Computed values

| crystal | space group | system | functional | net spin moment [μ_B/atom] |
|---|---|---|---|---|
| Fe3Co2 (001) surface | I4/mmm, No. 139 | 21.1 Å film | HSE06 | 2.61 |